zinc blende ZnSe, substitutional Li on the Zn site paired with substitutional N on the Se site, in its lowest form at each charge / HSE06 hybrid DFT (remark: the pair may not be bound; not checked against measurements) / Fermi level above E_V at which the stable charge state changes between -1 and -2, for a hydrostatic volume change of -1.5% 1.010 eV / Fermi level above E_V at which the stable charge state changes between -1 and -2, for a hydrostatic volume change of +1.5% 1.086 eV / defect level (-1/-2) above E_v with -2% biaxial strain in the (001) plane, in the energetically preferred orientation 0.953 eV / defect level (-1/-2) above E_v with +2% biaxial strain in the (001) plane, in the energetically preferred orientation 0.996 eV / defect level E(-1/-2) − E_v in the most stable orientation, uniaxially stressed along [110] to -1% strain 0.992 eV / defect level E(-1/-2) − E_v in the most stable orientation, uniaxially stressed along [110] to +1% strain 1.035 eV